Computed values

When a neutral Cu vacancy (site 1 of 3) in Ti5Cu3Al2 in P3m1 (40-atom cell) is calculated with DFT-r2SCAN, the electronic density of states near the Fermi level (within about 0.4 eV) is 0.793 states/eV per atom.
When a (101̄1)-oriented surface of Ni₆Ta₇ in R3̄m (4.2 Å film) is calculated with DFT-HSE06, the electronic density of states near the Fermi level (within about 0.2 eV) is 0.660 states/eV per atom.
We ran MACE-MPA-0 (machine-learned potential) on Ag₆Al₅Cu₃Sn in Fmm2 (remark: doubtful: it includes the strain energy of another functional's geometry) and found that its mixing energy relative to Ag₂CuSn₂ and Ag₂CuAl₂ in the I4/mmm structure is 35.99 meV atom⁻¹.
We ran DFT-HSE06 on AlGe₂LaTi in I4̄m2 and found that its electronic density of states near the Fermi level (within about 0.4 eV) is 0.499 states/eV per atom.
When Co2Rh3NiAl6 in Immm is calculated with DFT-r2SCAN (remark: doubtful: the average over energy may be far from the value at the Fermi level itself, and can even change the other way), the electronic density of states near the Fermi level (within about 0.4 eV) is 0.455 states/eV per atom.
When Pd₅Se in P1̄ is calculated with DFT-r2SCAN, the Debye temperature from elastic constants is 247.6 K.
We ran BEEF-vdW on a (101̄0)-oriented surface of IrLa₃Ni₂Sn₃ in P6̄2m (6.4 Å film) (remark: doubtful: it includes the strain energy of another functional's geometry) and found that its surface energy γ is 1.11 J m⁻².
When a (110)-oriented surface of MoN₃Ta₂ in Pmc2₁ (8.2 Å film) is calculated with optPBE-vdW, the computed band-gap energy is 0.00 eV.
When Al₂CoCu in Cmme is calculated with HSEsol, the electronic density of states near the Fermi level (within about 0.4 eV) is 0.098 states/eV per atom.
We ran r2SCAN+SOC on a (110)-oriented surface of In₃Se₄ in C2/m (11.4 Å film) and found that its electronic density of states near the Fermi level (within about 0.2 eV) is 0.237 states/eV per atom.
We ran DFT-HSE06 on Pt substituting for Pd (4-fold site) in Y2Pd3AgAl4 in C222 (1 in 9) (remark: doubtful: it includes the strain energy of another functional's geometry) and found that its substitution energy E_sub is -0.49 eV.
When Cd₅S₄Se₃Zn₂ in R3m is calculated with HSE12, the computed largest gap near EF is 1.861 eV and the computed energy gap between occupied and unoccupied states is 1.861 eV.
We ran WC on a (001)-oriented surface of K₂MoO₂S₂ (potassium dioxodithiomolybdate) in C2/c (4.1 Å film) and found that its E_vac − E_CBM is 2.84 eV.
We ran DFT-HSE06 on ordered Cd₀.₂Hg₀.₂Zn₀.₆Te in Cm and found that its atomic volume is 31.4 Å3/atom.
We ran DFT-r2SCAN on a (100)-oriented surface of ordered In₀.₈Ga₀.₂Te₀.₈Se₀.₂ in Imm2 (4.3 Å film) and found that its work function is 4.90 eV.
We ran DFT-r2SCAN on a (001)-oriented surface of Ge₃Y₂ in Immm (4.2 Å film) and found that its work function is 2.55 eV.
We ran DSH on Ge substituting for Sn (site 1 of 2) in MgSnO2 in Pmm2 (1 in 6) and found that its computed largest gap near EF is 2.554 eV and its computed energy gap between occupied and unoccupied states is 2.554 eV.
When a La atom occupying a Zr lattice site (La_Zr) in Zr₂Si (dizirconium silicide) in I4/mcm (1 in 16) is calculated with r2SCAN+SOC, the electronic density of states near the Fermi level (within about 0.4 eV) is 0.609 states/eV per atom.
When neutral antisite Ca on the Co sublattice (Ca_Co) in Ca₃CoO₆Rh in R3̄c (44-atom cell) is calculated with SCAN+rVV10, the electronic density of states near the Fermi level (within about 0.4 eV) is 0.367 states/eV per atom, the spin polarization near the Fermi level is -68.90 %, the total spin magnetic moment of the cell is 13 Bohr magnetons and the maximum local spin moment is 2.877 Bohr magnetons.
We ran HSE12s on neutral antisite Ta on the Mo sublattice (Ta_Mo) in MoTa₇ in P1̄ (32-atom cell) and found that its electronic density of states near the Fermi level (within about 0.4 eV) is 1.030 states/eV per atom.
We ran r2SCAN+D3(BJ)-ATM on Au substituting for Sn in Ruddlesden-Popper Ba2SnO4 in I4/mmm (1 in 5) and found that its substitution energy E_sub is 6.34 eV.
When a (100)-oriented surface of AlAsB₂P₂ in C2 (15.4 Å film) is calculated with vdW-DF3-opt1, the ionization potential is 5.02 eV.
When a neutral Ge-site vacancy (V_Ge) (site 2 of 2) in ordered Ge₀.₃₇₅Si₀.₆₂₅ in P4̄m2 (32-atom cell) is calculated with GFN1-xTB (tight binding), the computed energy gap between occupied and unoccupied states is 0.000 eV.
When a neutral N-site vacancy (V_N) (site 1 of 3) in C₂N₃Ta₄W in P3m1 (40-atom cell) is calculated with DFT-HSE06, the electronic density of states near the Fermi level (within about 0.4 eV) is 0.216 states/eV per atom.